Calculated properties

monoclinic zirconium oxide [No. 14], Ge–Si defect pair (Ge_Zr–Si_Zr), charge -2, atom: Ge with 3 O at 1.89 to 2.32 Å, part of the defect by r2SCAN ΔSCF (remark: such values missed their lab check) => Ge 2p binding energy minus that of germanium substituting for zirconium in charge state 0 -1.68 eV, initial-state Ge 2p binding-energy shift with respect to the Ge_Zr defect with charge 0 -1.78 eV, Ge 2p XPS shift due to final-state effects (referenced to germanium substituting for zirconium in the 0 charge state) 0.10 eV
A-type lanthanum(III) oxide, Ge–O defect pair (Ge_La–O_i), charge -1, on the O site with 4 La at 2.37 to 2.45 Å, atom: Ge with 4 O at 1.74 to 1.80 Å, part of the defect by HSE06 ΔSCF on r2SCAN geometries (remark: such values missed their lab check) => Ge 2p binding energy minus that of germanium substituting for lanthanum in charge state +1 -0.73 eV
diamond-cubic Ge [Fd-3m], Au on Ge's site, at the measured lattice, charge -1, atom: Ge with 3 Ge at 2.41 to 2.47 Å and 1 Au at 2.45 Å, 2.5 Å from the defect by HSE06 ΔSCF on r2SCAN geometries (remark: such values missed their lab check; the ground state's spin is unsure; one k-point can split like atoms by about 0.3 eV) => binding-energy shift of the Ge 2p photoemission peak from its position in the defect-free material -0.40 eV
Si0.5Ge0.5 grown pseudomorphically on Si(001), Ge atom (bonded to 2 Si at 2.40 to 2.65 Å and 2 Ge at 2.45 to 2.51 Å; 2.1 Å from the defect's centre; 4.6 Å into the Si0.5Ge0.5 from the interface) at a Ge vacancy (charge -2; 3.5 Å into the Si0.5Ge0.5 from the interface) in a stack by r2SCAN ΔSCF on HSE06 geometries (remark: atoms' shifts narrowly missed their lab check; one small model of the interface) => defect-induced shift in the Ge 2p binding energy of the same atom -0.85 eV